Calculated properties

compound, symmetry, system, method, result
La₆IrCoPt₂, No. 146, "Ca_La center (site 2 of 2), sublattice concentration 1/24", GGA-PBEsol, electronic density of states near the Fermi level (within about 0.4 eV) 0.757 states/eV per atom
TaRuCuPt₃, No. 160, -, MACE-MPA-0 (machine-learned potential), heat of formation -0.12 eV/atom